Computed values

| Compound | Symmetry | Method | Result |
|---|---|---|---|
| Ca3LaS4 | Cmmm, orthorhombic | r²SCAN | enthalpy of formation -2.4 eV atom⁻¹ |
| Na4AuPu3S8 | C2/m, monoclinic | r²SCAN | net magnetization 0.9 Bohr magnetons per atom |
| RbMgNiCl6 | C2, monoclinic | r2SCAN+U+rVV10 | average electron effective mass 6.10 m₀ |
| NaBaBiHfO6 | F-43m, cubic | HSE06 | calculated minimum direct band gap 3.16 eV; calculated band gap in the presence of spin-orbit coupling 3.18 eV; calculated lowest direct energy gap with spin–orbit effects 3.21 eV |
| LaCo2Al2B | P4/mmm, tetragonal | r²SCAN | number of electrons in occupied 5d states per La atom 2.4; centroid of the occupied La 5d PDOS (EF = 0) -2.42 eV; number of electrons in occupied 4f states per La atom 0.2; centroid of the occupied La 4f PDOS (EF = 0) -1.71 eV; number of electrons in occupied 3d states per Co atom 7.9; centroid of the occupied Co 3d PDOS (EF = 0) -2.13 eV |
| Ca6Si2O | Fm-3m, cubic | r²SCAN | bulk modulus B 48 GPa |
| Fe6Co2N | I4/mmm | r²SCAN | D(EF) 0.42 per eV per atom |
| C14H14CdN4S2 | P21/c, monoclinic | r2SCAN+rVV10 | valence-band separation Ev1 − Ev2 0.07 eV |
| Sc3Ir2PdAl3 | P-62m | r²SCAN | atomic volume 17 Å³/atom |
| AgCoPtO4 | Imma, orthorhombic | r2SCAN+U | electron effective mass me* along the a direction 1.1 m₀; effective electron mass in the b direction 1.1 m₀; me* along c 1.4 m₀ |
| Lu2SnAt2 | R-3m, rhombohedral | HSE06 | calculated energy band gap 0.4 eV |
| Ag5Cr2F12 | C2/m, monoclinic | r2SCAN+U | hole effective mass along the b axis 6.1 m₀; mh* (∥ a) 6.2 m₀ |